First-principles data

otherwise adsorbate-free InSb(110) surface, reaction H* + H* → H2(g) (recombinative desorption) at two top atoms that face each other across a trough (In-H and Sb-H), 1.80 nm² slab cell
functional: r2SCAN+rVV10
remark: not checked against measurements
net reaction energy to the desorbed, separated products: -0.64 eV
pre-desorption reaction energy (to adsorbed products): -0.71 eV
desorption energy of the gaseous product: 0.07 eV

intermediate in aqueous HO₂⁻ oxidation of the Si-Ge bond in the Si(OH)₂F-GeH₃ SiGe cluster model, 3 further explicit waters, etchant at 1 mol/L, multistep oxidation; at this point: adduct
functional: B3LYP-D4/C-PCM
Si–Ge distance to the leaving group: 2.419 Å

Pd_Pt defect 4.0 Å beneath the Si-terminated (011) surface of PtSi, lattice parameters b < a < c
functional: RPBE on rescaled rev-vdW-DF2 geometries
remark: the same calculation in rev-vdW-DF2 missed its lab check on pure metals
substitution energy of Pd for Pt relative to bulk Pd and bulk Pt: 0.22 eV

Sb_2 cluster on the clean InP(110) surface, unreacted on the surface
functional: PBEsol
remark: the same calculation in r2SCAN+rVV10 missed its lab check
energy of the non-flat (heaped or upright) geometry referenced to the flat-lying geometry: 1.19 eV

single Ir adatom at an Al-substituted B-type step of Ir(111), with every second edge atom replaced by Al
functional: transition-state theory on RPBE with r2SCAN+rVV10's prefactor
remark: the same calculation in r2SCAN+rVV10 missed its lab check on barriers; the adatom is metastable, as it's lower once it enters or rearranges the surface; the added element's arrangement is assumed
adatom jump rate per path on the terrace at 25 °C: 1.1e+07 s⁻¹
adatom jump rate per path on the terrace at 100 °C: 1.3e+08 s⁻¹
adatom jump rate per path on the terrace at 250 °C: 2.1e+09 s⁻¹
adatom jump rate per path on the terrace at 400 °C: 1e+10 s⁻¹

bare C54-TiSi2(001), C atom (in C3H8N; bonded to 2 H, N and C) of reacted Ti(NEtMe)4 (split into C9H24N3Ti (on Si and Ti) and C3H8N (on Ti)), coverage 0.64 per nm²
functional: r2SCAN ΔSCF on r2SCAN+rVV10 geometries
remark: not checked against measurements; the thin slab distorts; the surface is metastable, as it has a lower form; other products may be lower
core-level C 1s binding-energy shift (relative to C bonded to 2 H, N and C in gaseous Ti(NEtMe)4, after adding the adsorbate-free surface's work function): -1.50 eV
initial-state part of the C 1s shift (relative to C bonded to 2 H, N and C in gaseous Ti(NEtMe)4, after adding the adsorbate-free surface's work function): 0.41 eV
final-state (screening) part of the C 1s shift (relative to C bonded to 2 H, N and C in gaseous Ti(NEtMe)4, after adding the adsorbate-free surface's work function): -1.91 eV

an extra Co atom in hydrogenated amorphous carbon (a-C:H) with 36% H, charge -1, Fermi level at mid-gap, mean over cells' lowest sites
functional: r2SCAN
remark: not checked against measurements; the glass is a bond-switching model; charge or spin leaves the guest in some cells; the glass settled further in some cells
solution energy referenced to bulk Co: 2.26 eV
dissolution energy with respect to a free Co atom: -2.36 eV

amorphous gallium-zinc oxide (5:1 Ga:Zn), O atom (neighbours Ga at 1.83 Å (which has 4 O), Ga at 1.84 Å (4 O), Zn at 2.02 Å (5 O)), undefected host, quenched structure no. 7, broadening width 1 eV, energies corrected to reproduce the experimental peak in ZnO
functional: LAK with a full core hole on r2SCAN geometries
remark: not checked against measurements; a learned potential made the glass
O K-edge XANES peak height (absolute cross section, peak 1 of 3): 1.36 Mb
maximum cross-section σ_max of O K-edge absorption peak 2 of 3: 0.48 Mb
O K-edge NEXAFS cross section at the 3rd of 3 maxima: 0.43 Mb

amorphous multicomponent oxide with In, Ga and Zn cations in a mole ratio of 10:1:1, In atom (bonded to 5 O; 2.86 Å from the defect) at interstitial H (charge -1; as H on metal; nearest metals In at 1.8 Å, Zn at 2.7 Å, In at 2.9 Å, In at 3.3 Å and Ga at 3.3 Å)
functional: HSE06 on r2SCAN geometries
remark: such values missed their lab check, which had only other elements; a learned potential made the glass; the structure isn't a minimum in HSE06; usually not the lowest form at this charge
C_Q(¹¹⁵In): -200 MHz

single Cr adatom on the Os(0001) surface
functional: RPBE
remark: the same calculation in r2SCAN+rVV10 missed its lab check on barriers; functionals disagree on its spin
Ea for hopping along the fast-diffusion direction: 0.247 eV

bixbyite In₂O₃ in #206, cobalt atom occupying an indium lattice site (Co(In)), charge -1, spin 3/2, on the In site with 6 O at a mean 2.19 Å, about C2 symmetry, nucleus: Co with 6 O at 2.09 to 2.24 Å, part of the defect and with the most spin
functional: r2SCAN on HSE06 geometries
remark: transition-metal guests' couplings missed their lab check; the orbital term is left out, and may be large; in a test radical the isotropic part was over 25% off the all-electron value
isotropic hyperfine coupling constant of ⁵⁹Co: -140 MHz
anisotropic ⁵⁹Co hyperfine parameter b (A∥ = a + 2b): -8.00 MHz

diamond cubic Si in #227, complex formed by manganese in an interstitial position and substitutional gold (Mnᵢ–Au(Si)), most stable geometry for each charge state
functional: r2SCAN
charge-state transition level (+1/0) referenced to the VBM: 0.32 eV
pressure coefficient of the (+1/0) transition level relative to the valence band maximum: 2 meV/GPa
∂(E_CBM − ε(+1/0))/∂P: -19 meV/GPa

gaseous Ag(PF3), name: (trifluorophosphine)silver
functional: binary-encounter-Bethe (BEB) theory on G0W0 levels//ωB97X-D3(BJ)
remark: not checked against measurements
peak total electron-impact ionisation cross-section: 12.1 Å²
electron energy at the ionization cross section maximum: 93 eV

amorphous multicomponent oxide with In, Ga and Zn cations in a mole ratio of 2:1:3, O atom (bonded to 2 In, 1 Ga and 1 Zn; 3.83 Å from the defect) at interstitial H (charge -1; as H on metal; nearest metals Zn at 1.6 Å, In at 1.9 Å, Zn at 2.4 Å, Zn at 2.5 Å and Ga at 2.9 Å)
functional: r2SCAN
remark: not checked against measurements; a learned potential made the glass; usually not the lowest form at this charge; without the cell's charged background, about 0.2 eV higher per unit of positive charge; with the core hole its sign may differ
initial-state O 1s binding energy relative to the average for oxygen in the defect-free film: -0.64 eV
O 1s BE shift (initial state only, same atom, defective minus pristine): -0.13 eV

clean Ti(0001), ordered monolayer of the amine C18H39N (R-NH2 → RNH2*, R = octadecyl), areal density 5.39 nm⁻², 2-molecule supercell
functional: BEEF-vdW on rev-vdW-DF2 geometries
remark: this kind of calculation missed its lab check; r2SCAN+rVV10's magnetism here may be an artefact; such changes were mostly too negative; without spin, though the layer may be magnetic; its size may be too small, as electrons may leak into the layer
work function shift relative to the uncoated surface: -2.76 eV

Y₂Si₂O₇ glass, one H2O molecule, at one cell's bottleneck, in a ring of 3 Y, 3 Si and 6 O atoms, centred 1.67 Å from the nearest atom of the undisturbed glass, closest contact H to O 1.72 Å
functional: rev-vdW-DF2 on r2SCAN+rVV10 geometries
remark: not checked against measurements; a learned potential made the glass; for the intact gas, which may also react with the glass; a lower path may be missing
percolation barrier for permeation through the glass, measured from the free gas: 1.45 eV
diffusion barrier (highest point on the lowest-barrier path through the glass, relative to the lowest-energy site): 2.97 eV

Hf adatom on bare AlN(101̄0)
functional: r2SCAN+rVV10
remark: the adatom is metastable, as it's lower once it enters or rearranges the surface
nearest-neighbour distance to N at the preferred adsorption site: 2.02 Å
adsorption height at the most stable site, measured from the clean surface's topmost atom: 1.51 Å
Bader charge in the ground-state adsorption site: 1.06 e
adatom local spin magnetic moment, magnitude, by Hirshfeld analysis at the energetically most favourable site: 0.69 Bohr magnetons

monoclinic ZrO₂, complex formed by an yttrium atom occupying a zirconium lattice site and a chlorine atom occupying an oxygen lattice site (Y(Zr)–Cl(O)), charge -1, spin 1/2, on the O site with 3 Zr at a mean 2.09 Å, about C1 symmetry, nucleus: Zr with 6 O at 2.09 to 2.29 Å and 1 Cl at 2.46 Å, with the most spin
functional: r2SCAN on HSE06 geometries
remark: hardly checked against measurements for such a metal; much of the isotropic part may be the PAW potential's error; the isotropic part is numerically unsure by about 3 MHz; the orbital term is left out, and may be large; the isotropic part lacks core polarization; in a test radical the isotropic part was over 25% off the all-electron value
a_iso(⁹¹Zr): 48.1 MHz

Q³ α-cristobalite SiO₂(101) surface (4.9 SiOH nm⁻²), band of the bend of OH bonded to Si (the higher in wavenumber of 2 such; one mode per cell) at the reacting site after the step Zn-O-H* + Hf(NMe2)4 → Zn-O-Hf(NMe2)3* + HNMe2 (earlier: ZnMe2 binds at O-H and loses Me as CH4, then H2O replaces the grafted group's Me with OH, releasing CH4), lateral cell size 1.6 nm²
functional: rev-vdW-DF2
remark: not checked against measurements; the product may have lower forms
absolute IR intensity A per cell (E-field perpendicular to the surface): 20 km/mol

HfO₂ in #29, indium atom occupying a hafnium lattice site (In(Hf)), charge -2, spin 1/2, about C1 symmetry, nucleus: O with 3 Hf at 2.09 to 2.20 Å and 1 In at 2.41 Å, 2.41 Å from the atom with the most spin
functional: HSE06
remark: this charge is never the stable one; the electron may be partly the host's own
atomic p spin population ρp (PAW sphere): 0.013 electrons

diffusion of the interstitial C along the Σ5 (310)[001] symmetric tilt grain boundary in fluorite NiSi2
functional: RPBE
remark: not checked against measurements
E_seg relative to the same defect in bulk NiSi₂ (negative = bound): -2.02 eV

zinc-blende GaSb in #216, gadolinium atom occupying a gallium lattice site (Gd(Ga))
functional: HSE06
stable dopant charge state q (the only one): 0.00 e

the reaction CH3OH* → CH2OH* + H* on Ru(10-15) precovered with 1.2 dmpd per nm², 1.69 nm² cell, dmpd: 2,4-dimethylpentadienyl
functional: harmonic transition-state theory on r2SCAN+rVV10//rev-vdW-DF2
remark: the same calculation in rev-vdW-DF2 missed its lab check on clean surfaces' barriers
log10 kf(200 °C) in s⁻¹: 7.4
log10 kf(300 °C) in s⁻¹: 8.1
log10 kf(400 °C) in s⁻¹: 8.7
log10 of the reverse rate coefficient in s⁻¹ per surface site at 300 °C, for unit coverages of the reacting species: 4.6

splitting of chemisorbed AlH₂F into adsorbed AlH₂ and a fluorine adatom on Al-terminated NiAl(100)
functional: harmonic transition-state theory on r2SCAN+rVV10//rev-vdW-DF2
remark: the same calculation in rev-vdW-DF2 missed its lab check on barriers
log10 kf(200 °C) in s⁻¹: 7.6
log10 kf(300 °C) in s⁻¹: 8.4
log10 kf(400 °C) in s⁻¹: 9.0
log10 of the reverse rate coefficient in s⁻¹ per surface site at 300 °C, for unit coverages of the reacting species: 6.9
common logarithm of the reaction probability per molecule striking the surface from the gas at 300 °C: 0.0

SiH₄(ads) → SiH₃(ads) + H(ads) on Mo₃Si(110) (Si termination, F precoverage 17.7 nm⁻²), simulation cell of 1.35 nm² in the surface plane
functional: harmonic transition-state theory on r2SCAN+rVV10//rev-vdW-DF2
remark: the same calculation in rev-vdW-DF2 missed its lab check on clean surfaces' barriers; the barrier may be too high, as the path starts above the reactants' lowest state; the surface itself rearranges; the layer rearranges into a higher form than its reference, and a lower one may exist
log10 γ (reaction probability per gas-phase collision with the surface, no blocking by the layer, 300 °C): -22.7

ZrSiO4 in non-crystalline form, reaction Zr-O + NH3 → Zr-NH2 + H-O of one molecule with one Zr-O bond, one bond selected for low E_TS, r = 1.98 Å, CN(attacked Zr) = 6 O, CN(leaving O) = 2 Zr, θ(Zr–O–Zr) = 103°
functional: PBE0-D3(BJ) on r2SCAN+rVV10 geometries
remark: the same calculation in r2SCAN+rVV10 missed its lab check on reaction energies; a learned potential made the glass; other bonds change too; the search is unsure in glasses with a metal; the attacked bond doesn't fully break
ΔrE relative to the infinitely separated molecule and glass, negative if exoergic: -0.48 eV

Si• dangling bond, back-bonded to C, C and O, near the SiO₂/3C-SiC(001) interface, 0.7 Å into the 3C-SiC from interface 1, total charge 0, reaction: Si• + H2 → Si-H + H
functional: RPBE + transition-state theory with a kT/h prefactor
remark: one path at one site in one model; the same calculation in HSE06 missed its lab check
log₁₀ of the forward reaction rate (s⁻¹) including zero-point energy at 125 °C: 3.5
log₁₀ of the forward reaction rate (s⁻¹) including zero-point energy at 400 °C: 7.5

amorphous In-Zn oxide (In:Zn = 5:1), O atom (neighbours Zn at 2.11 Å (which has 5 O), In at 2.14 Å (6 O), In at 2.16 Å (5 O), In at 2.23 Å (6 O)), defect-free, quenched sample 6, 1 eV broadening, energy scale calibrated to ZnO's measured peak
functional: LAK with a full core hole on r2SCAN geometries
remark: not checked against measurements; a learned potential made the glass
O K-edge XANES peak height (absolute cross section, peak 1 of 2): 1.20 Mb
maximum cross-section σ_max of O K-edge absorption peak 2 of 2: 0.68 Mb

zinc-blende GaP, tantalum atom occupying a gallium lattice site (Ta(Ga)), total magnetic moment 0 μB for q = +2 and 1 μB for q = +1
functional: DD-r2SCAN
remark: such values missed their lab check
Franck–Condon relaxation energy in charge state +2 after a vertical transition from charge state +1: 0.13 eV
Huang–Rhys factor S for relaxation in charge state +2 from the geometry of charge state +1: 4.8
effective phonon energy ħΩ in charge state +2, along the +2/+1 configuration coordinate: 25 meV
Franck–Condon relaxation energy in charge state +1 after a vertical transition from charge state +2: 0.13 eV
Huang–Rhys factor S for relaxation in charge state +1 from the geometry of charge state +2: 4.7
effective phonon energy ħΩ in charge state +1, along the +2/+1 configuration coordinate: 26 meV

adsorbate-free β-Ga₂O₃(010), surface O atom (bonded to H and 2 Ga; level with the adsorbate-free surface's top heavy atom) beside reacted HBr (split into Br (on Ga) and H (on O)), adsorbate coverage of 0.73 per nm²
functional: r2SCAN+rVV10
remark: the surface is metastable, as it has a lower form; other products may be lower
length of the O–H bond: 0.96 Å
minimum O–Ga bond length: 1.87 Å
maximum O–Ga bond length: 2.03 Å

reaction of AlCl₂F with HF to form AlClF₂ and HCl in the gas phase
functional: transition-state theory with Eckart tunneling on ωB97M-V//ωB97X-D3(BJ)
remark: this method missed its lab check on rates; in ωB97M-V at 300 °C it's limited by collisions, so only an upper bound; overstated, as the saddle lies below the reactants
log10 of the bimolecular rate constant in cm³/(molecule·s) at 100 °C (high-pressure limit): -9.3
log10 of the bimolecular rate constant in cm³/(molecule·s) at 200 °C (high-pressure limit): -9.3
log10 of the bimolecular rate constant in cm³/(molecule·s) at 300 °C (high-pressure limit): -9.5
log10 of the bimolecular rate constant in cm³/(molecule·s) at 400 °C (high-pressure limit): -9.8

the reaction HCOOH* → CHOH* + O* on Mo(110) precovered with 2.9 (CH3)3CN per nm², 1.75 nm² cell
functional: harmonic transition-state theory on r2SCAN+rVV10//rev-vdW-DF2
remark: the same calculation in rev-vdW-DF2 missed its lab check on clean surfaces' barriers; any barrier to entering the layer is left out
log10 γ (reaction probability per gas-phase collision with the surface, no blocking by the layer, 300 °C): 0.0